r²SCAN run on Ag2MgO2 [P-3m1] (remark: the magnetic order is undecided) finished: magnetic moment = 0.07 μB per atom
r2SCAN+rVV10 run on CsBi5Fe6O17 [C2] finished: volume = 16.1 Å³ per atom
r²SCAN run on Zr3C [Pnma] finished: density = 6.20 g/cm³, energy above competing phases = 90 meV/atom, cohesive energy = 6.64 eV/atom, states at Fermi level = 0.72 per eV per atom
HSE06 run on Ca2Fe2TaN5 [P21] finished: magnetic moment = 0.00 μB per atom
r²SCAN run on ScIn3O6 [R-3] finished: volume = 12.5 Å³ per atom
r²SCAN run on Fe3Pt [Fm-3m] finished: bulk modulus = 199 GPa
r²SCAN run on NaCuSn2F10·2H2O [P1] finished: shear modulus = 10 GPa, Young's modulus = 25 GPa
PBEsol run on Cu2Sb-type MnAlGe(100) surface finished: work function = 4.61 eV
r2SCAN+U run on Ni2PtO4 [Cmmm] finished: bulk modulus = 141 GPa
HSE06 run on ZrSn2O4 [P4/mmm] finished: calculated least direct gap = 2.66 eV, calculated band gap with spin-orbit coupling = 2.66 eV
r2SCAN+rVV10 run on Al2WO6 [P42/mnm], non-spin-polarized finished: volume = 9.6 Å³ per atom
r²SCAN run on CrGa4Ge [C2] finished: density = 6.21 g/cm³, energy above competing phases = 109 meV/atom, cohesive energy = 3.10 eV/atom, states at Fermi level = 0.31 per eV per atom